rhombohedral Zr-V-Cr compound Zr$_{2}$VCr (R-3m) by PBEsol+DMFT => largest screened d-shell local moment in the paramagnetic phase 2.014 μ_B, max. d-shell μ$_{inst}$ 2.723 μ_B
cubic Nb-W-Al compound Nb$_{2}$WAl (Fm-3m) by PBEsol+DMFT => largest screened d-shell local moment in the paramagnetic phase 0.174 μ_B, max. d-shell μ$_{inst}$ 1.749 μ_B, mass enhancement factor 1.116
tetragonal barium manganese gallium germanide (BaMnGa$_{2}$Ge) (P4/mmm) by PBEsol+DMFT => largest screened d-shell local moment in the paramagnetic phase 0.367 μ_B, max. d-shell μ$_{inst}$ 1.997 μ_B, mass enhancement factor 1.281
orthorhombic CNNbTa (Pmm2) by PBEsol+DMFT => largest screened d-shell local moment in the paramagnetic phase 0.084 μ_B, max. d-shell μ$_{inst}$ 1.637 μ_B, mass enhancement factor 1.046
tetragonal Ge$_{2}$HfTe$_{2}$Ti (P4mm) by PBEsol+DMFT => largest screened d-shell local moment in the paramagnetic phase 0.057 μ_B, max. d-shell μ$_{inst}$ 1.620 μ_B, mass enhancement factor 1.085
monoclinic zirconium titanium telluride (ZrTiTe$_{4}$) (P2/m), -1% [001] uniaxial strain by PBEsol+DMFT => largest screened d-shell local moment in the paramagnetic phase 0.113 μ_B, max. d-shell μ$_{inst}$ 1.537 μ_B, mass enhancement factor 1.095
tetragonal Ti-Hf-Bi compound Ti$_{2}$HfBi (P4/mmm) by PBEsol+DMFT => largest screened d-shell local moment in the paramagnetic phase 0.211 μ_B, max. d-shell μ$_{inst}$ 1.677 μ_B, mass enhancement factor 1.169
ZrNi2Si2 (I4/mmm) by PBEsol+DMFT => largest screened d-shell local moment in the paramagnetic phase 0.059 μ_B, max. d-shell μ$_{inst}$ 0.966 μ_B, mass enhancement factor 1.141
monoclinic copper nickel lead oxide (Cu$_{2}$NiPbO$_{4}$) (P2/m) by PBEsol+DMFT (remark: not the ground state) => largest screened d-shell local moment in the paramagnetic phase 1.872 μ_B, max. d-shell μ$_{inst}$ 1.913 μ_B
tetragonal cobalt palladium nickel nitride (CoPdNi$_{2}$N) (P4/mmm) by PBEsol+DMFT (remark: not the ground state) => largest screened d-shell local moment in the paramagnetic phase 1.183 μ_B, max. d-shell μ$_{inst}$ 1.703 μ_B, mass enhancement factor 2.969
tetragonal chromium aluminum silicide (Cr$_{5}$Al$_{4}$Si) (P4/mmm) by PBEsol+DMFT => largest screened d-shell local moment in the paramagnetic phase 2.753 μ_B, max. d-shell μ$_{inst}$ 3.162 μ_B
cubic trinickel silicide (Fm-3m) by PBEsol+DMFT => largest screened d-shell local moment in the paramagnetic phase 0.110 μ_B, max. d-shell μ$_{inst}$ 0.996 μ_B, mass enhancement factor 1.410
cubic strontium ruthenium aluminum oxide (Sr$_{2}$RuAlO$_{6}$) (Fm-3m), +0.5% isotropic strain within the (001) plane by PBEsol+DMFT (remark: not the ground state) => largest screened d-shell local moment in the paramagnetic phase 2.293 μ_B, max. d-shell μ$_{inst}$ 2.617 μ_B
D019 WCo3 (P63/mmc), -3% biaxial strain in the (0001) plane, other dimensions held by PBEsol+DMFT => largest screened d-shell local moment in the paramagnetic phase 0.201 μ_B, max. d-shell μ$_{inst}$ 1.435 μ_B, mass enhancement factor 1.464
cubic Fe-Pd compound Fe$_{2}$Pd (Fd-3m) by PBEsol+DMFT => largest screened d-shell local moment in the paramagnetic phase 2.021 μ_B, max. d-shell μ$_{inst}$ 2.466 μ_B
NiO2F2 (P-1) by PBEsol+DMFT => largest screened d-shell local moment in the paramagnetic phase 0.000 μ_B, max. d-shell μ$_{inst}$ 1.328 μ_B
TiTa2W3 (P2/m) by PBEsol+DMFT => largest screened d-shell local moment in the paramagnetic phase 0.213 μ_B, max. d-shell μ$_{inst}$ 1.604 μ_B, mass enhancement factor 1.069
trigonal zirconium titanium telluride (ZrTi$_{2}$Te$_{6}$) (P-31m) by PBEsol+DMFT => largest screened d-shell local moment in the paramagnetic phase 0.125 μ_B, max. d-shell μ$_{inst}$ 1.528 μ_B, mass enhancement factor 1.123
hexagonal Ti-W-Pt compound TiWPt$_{6}$ (P-6m2) by PBEsol+DMFT => largest screened d-shell local moment in the paramagnetic phase 0.084 μ_B, max. d-shell μ$_{inst}$ 1.563 μ_B, mass enhancement factor 1.033
Ca2NiPtGa (Imm2), at 6 GPa by PBEsol+DMFT => largest screened d-shell local moment in the paramagnetic phase 0.033 μ_B, max. d-shell μ$_{inst}$ 0.922 μ_B, mass enhancement factor 1.071
VWCo2Sb2 (P-4m2) by PBEsol+DMFT => largest screened d-shell local moment in the paramagnetic phase 2.607 μ_B, max. d-shell μ$_{inst}$ 2.981 μ_B
V2H (C2/m) by PBEsol+DMFT => largest screened d-shell local moment in the paramagnetic phase 0.209 μ_B, max. d-shell μ$_{inst}$ 1.862 μ_B, mass enhancement factor 1.294
Pd2Si3 (P63/mmc), +2.4% uniaxial strain along [0001], other dimensions held by PBEsol+DMFT => largest screened d-shell local moment in the paramagnetic phase 0.024 μ_B, max. d-shell μ$_{inst}$ 0.783 μ_B, mass enhancement factor 1.009
fct CoPt, -2.4% [110] uniaxial strain by PBEsol+DMFT => largest screened d-shell local moment in the paramagnetic phase 1.440 μ_B, max. d-shell μ$_{inst}$ 1.860 μ_B, mass enhancement factor 3.388
monoclinic manganese copper phosphide (MnCuP$_{4}$) (P2/m) by PBEsol+DMFT => largest screened d-shell local moment in the paramagnetic phase 0.195 μ_B, max. d-shell μ$_{inst}$ 1.830 μ_B, mass enhancement factor 1.134
hexagonal Ir-Rh compound IrRh (P-6m2) by PBEsol+DMFT => largest screened d-shell local moment in the paramagnetic phase 0.139 μ_B, max. d-shell μ$_{inst}$ 1.315 μ_B, mass enhancement factor 1.118
orthorhombic V-Cu-Ag compound V$_{6}$CuAg$_{3}$ (Amm2) by PBEsol+DMFT => largest screened d-shell local moment in the paramagnetic phase 0.317 μ_B, max. d-shell μ$_{inst}$ 1.993 μ_B, mass enhancement factor 1.298
tetragonal lanthanum cobalt phosphide (LaCoP) (I4$_{1}$md), +1.6% isotropic strain within the (001) plane by PBEsol+DMFT => largest screened d-shell local moment in the paramagnetic phase 0.363 μ_B, max. d-shell μ$_{inst}$ 1.459 μ_B, mass enhancement factor 1.466
Nb2GaC MAX phase (P63/mmc), +1.2% biaxial strain in the (11-20) plane by PBEsol+DMFT => largest screened d-shell local moment in the paramagnetic phase 0.085 μ_B, max. d-shell μ$_{inst}$ 1.694 μ_B, mass enhancement factor 1.083
TiIrPt2 (P4/mmm) by PBEsol+DMFT => largest screened d-shell local moment in the paramagnetic phase 0.024 μ_B, max. d-shell μ$_{inst}$ 1.555 μ_B, mass enhancement factor 1.013
tetragonal HfS$_{8}$Si$_{2}$Ti (I-4m2), -2.25% [100] uniaxial strain by PBEsol+DMFT => largest screened d-shell local moment in the paramagnetic phase 0.070 μ_B, max. d-shell μ$_{inst}$ 1.474 μ_B
tetragonal Nb-Ta compound NbTa$_{7}$ (P4/mmm) by PBEsol+DMFT => largest screened d-shell local moment in the paramagnetic phase 0.115 μ_B, max. d-shell μ$_{inst}$ 1.732 μ_B, mass enhancement factor 1.015